First-principles data

According to GGA-PBEsol, Pb₃SSeTe (P3m1, #156) has an electron effective mass m* of 0.12 m_e.

At the GGA-PBE level, Al₂AgCuCl₈ (P4̄, #81) shows an electron effective mass m* of 0.48 m_e.